reaction Ru(cymene)(chd)* → Ru(cyclo[CH2CHCHCHCHCH])(cymene)* + H* on Ru(0001) precovered with 10.1 H per nm², 1.59 nm² cell, chd: 1,3-cyclohexadiene, cymene: p-cymene | rev-vdW-DF2 (remark: this method missed its lab check on clean surfaces' barriers; the search may have missed a lower arrangement of the layer; any barrier to entering the layer is left out) | energy of the transition state relative to the gas-phase reactant -0.76 eV
HCl* dissociation into Cl* and H* on CO-covered Rh(111) (CO coverage 7.9 nm⁻²), 1.01 nm² of surface per periodic cell | RPBE//rev-vdW-DF2 (remark: any barrier to entering the layer is left out) | energy of the transition state relative to the gas-phase reactant 0.74 eV
reaction RuCp2* → Ru(cyclo[CCHCHCHCH])(Cp)* + H* on Al-terminated RuAl(100) precovered with 5.0 C2H5 per nm², 1.61 nm² of surface per periodic cell | RPBE//rev-vdW-DF2 | energy of the transition state relative to the gas-phase reactant 3.78 eV | energy of the transition state less that on the clean surface, both relative to the gas 2.34 eV
MoO$_2$Br$_2$* dissociation to MoOBr$_2$* + O* on H/Mo(110) with 10.7 H atoms/nm², 1.12 nm² of surface per periodic cell | optB88-vdW//rev-vdW-DF2 (remark: the same calculation in rev-vdW-DF2 missed its lab check on clean surfaces' barriers; the layer rearranges into a higher form than its reference, and a lower one may exist) | energy of the transition state relative to the gas-phase reactant -3.89 eV | energy of the transition state less that on the clean surface, both relative to the gas 1.14 eV
elementary step *HCl → *Cl + *H on Ir(111) | RPBE//rev-vdW-DF2 | energy of the transition state relative to the gas-phase reactant 0.27 eV
the reaction CH2NH* → CH2N* + H* on Si-terminated C49-TiSi2(021) (axes a < c < b) | r2SCAN+rVV10//rev-vdW-DF2 (remark: the same calculation in rev-vdW-DF2 missed its lab check) | energy of the transition state relative to the gas-phase reactant -1.14 eV
Al(CH$_3$)$_2$Cl* → Al(CH$_3$)$_2$* + Cl* on Al-terminated θ-CuAl$_2$(001) with 10.9 N/nm² preadsorbed, 1.46 nm² of surface per periodic cell | optB88-vdW//rev-vdW-DF2 (remark: the same calculation in rev-vdW-DF2 missed its lab check on clean surfaces' barriers; the surface itself rearranges; may include a further rebuilding of the surface; any barrier to entering the layer is left out) | energy of the transition state relative to the gas-phase reactant -1.45 eV
dissociation of adsorbed SiH$_3$CH$_3$ into SiH$_2$CH$_3$* and H* on Si-terminated TaSi$_2$(10-12) | optB88-vdW//rev-vdW-DF2 (remark: the same calculation in rev-vdW-DF2 missed its lab check; a reactant or product has no intact minimum) | energy of the transition state relative to the gas-phase reactant -0.59 eV
reaction Ni(CH2CHCH2)(Cp)* → Ni(CH2CHCH2)* + (Cp)* on Al/Ni-terminated NiAl(110) precovered with 2.1 CH2CHCH2 per nm², 0.94 nm² of surface per periodic cell | RPBE//rev-vdW-DF2 (remark: a lower path may have been missed; DFT didn't follow the whole path) | energy of the transition state relative to the gas-phase reactant 1.88 eV
dissociation of adsorbed SiCl$_4$ into adsorbed SiCl$_3$ and Cl on the Co/Si-terminated CoSi$_2$(110) surface | RPBE//rev-vdW-DF2 (remark: the saddle is mainly another motion than the bond's breaking) | energy of the transition state relative to the gas-phase reactant 1.08 eV
reaction Si(CH3)3(N(CH3)2)* → Si(CH3)2(N(CH3)2)* + CH3* on W(110) | RPBE//rev-vdW-DF2 | energy of the transition state relative to the gas-phase reactant 1.35 eV
dissociation of adsorbed AlF$_2$I into adsorbed AlFI and F on the Al/Co-terminated CoAl(110) surface | rev-vdW-DF2 (remark: this method missed its lab check) | energy of the transition state relative to the gas-phase reactant -1.28 eV
elementary step SiI$_3$N(C(CH$_3$)(NCH$_3$))(CH$_3$)* → SiI$_2$N(C(CH$_3$)(NCH$_3$))(CH$_3$)* + I* on CoSi(100) with mixed Co/Si termination | RPBE//rev-vdW-DF2 (remark: the saddle is mainly another motion than the bond's breaking; the top lies below the separated reactants or products) | energy of the transition state relative to the gas-phase reactant 0.25 eV
the reaction MoOCl4* → MoCl4* + O* on Si-terminated tetragonal MoSi2(112) precovered with 12.1 O per nm², 1.24 nm² cell | rev-vdW-DF2 (remark: this method missed its lab check on clean surfaces' barriers; the layer has a lower arrangement that the search missed; the barrier may be too high, as the path starts above the reactants' lowest state; the surface itself rearranges; may include a further rebuilding of the surface) | energy of the transition state relative to the gas-phase reactant 0.73 eV
dissociation of adsorbed SiH$_3$I into adsorbed SiH$_3$ and I on the Si/Ti-terminated Ti$_5$Si$_3$(0001) surface | rev-vdW-DF2 (remark: this method missed its lab check; the program warned about an electronic state; it probably has a faster way to split) | energy of the transition state relative to the gas-phase reactant -2.44 eV
the reaction SiF3CH3* → SiF2CH3* + F* on Si-terminated tetragonal WSi2(112) | RPBE//rev-vdW-DF2 | energy of the transition state relative to the gas-phase reactant 1.41 eV